With r²SCAN, we obtain for the (11-20) facet of Au-Sn-Bi compound Au2SnBi [P-6m2, no. 187] (8.9-Å-thick slab) a surface energy per unit area of 0.56 J/m2. Calculations on the (001) facet of Fe-Ir-Rh compound Fe2IrRh6 [C2/m, no. 12] (12.9-Å-thick slab) with LDA (remark: doubtful: it includes the strain energy of another functional's geometry) yield a surface energy per unit area of 2.86 J/m2. Calculations on the (100) surface of ScFeSi [P4/nmm] (11.7 Å film) with r²SCAN (remark: doubtful) yield a surface energy per unit area of 1.86 J/m2. Calculations on the (101) facet of ordered Ta0.2Nb0.8Mn [P4/mmm, no. 123] (8.9-Å-thick slab) with N12 (remark: doubtful: it includes the strain energy of another functional's geometry) yield a surface energy per unit area of 3.41 J/m2. Calculations on the (100) facet of Zn5S2SeTe2 [I-4m2, no. 119] (8.1-Å-thick slab) with MACE-MPA-0 (machine-learned potential) yield a surface energy per unit area of 0.23 J/m2. With LDA, we obtain for the (311) facet of L12 Pd3Ti (3.5-Å-thick slab) (remark: doubtful: it includes the strain energy of another functional's geometry) a surface energy per unit area of 2.52 J/m2. With PBEsol, we obtain for the (10-10) facet of Hf2CrB6 (hafnium chromium boride) [P6/mmm, no. 191] (9.2-Å-thick slab) a surface energy per unit area of 3.29 J/m2. With HSE06, we obtain for the (11-20) facet of LiMnIrO6 (lithium manganese iridium oxide) [P312, no. 149] (5.0-Å-thick slab) (remark: doubtful: it includes the strain energy of another functional's geometry) a surface energy per unit area of 0.45 J/m2. Calculations on the (010) facet of Au-In-Sn compound Au4InSn2 [Pbam, no. 55] (15.6-Å-thick slab) with r²SCAN yield a surface energy per unit area of 0.66 J/m2. With LDA, we obtain for the (100) facet of Hf-Ga compound Hf2Ga5 [P4/mbm, no. 127] (9.3-Å-thick slab) (remark: doubtful: it includes the strain energy of another functional's geometry) a surface energy per unit area of 1.73 J/m2. Calculations on the (010) facet of Au2Rb2SeTe [Amm2, no. 38] (3.5-Å-thick slab) with PBEsol (remark: doubtful: the cells may differ in a second way, such as a distortion that only some of them made, so their differences needn't come from the stated change) yield a surface energy per unit area of 0.18 J/m2. With PBEsol, we obtain for the (11-20) facet of Ca-Mg-Au compound CaMgAu2 [R-3m, no. 166] (7.0-Å-thick slab) a surface energy per unit area of 0.86 J/m2.